DFT results

Formula	Case	Method	Remark	Result
CF2 adsorbed on the clean La2O3(0001) surface of the hexagonal phase	coverage 0.83 per nm², reacted: split into CO (with O from the surface, on La) and 2 × F (on La), 2 C-F bonds opened	HSE06-D3//r2SCAN+rVV10	not checked against measurements; other products may be lower	adsorption energy of the reacted state relative to the gas-phase molecule (negative if exothermic) -4.45 eV
an adatom of W on free-standing monolayer 2H-MoSe2	-	r2SCAN+rVV10	the same atoms are lower as another defect; not checked against measurements	neutral defect formation energy referenced to bcc W 5.90 eV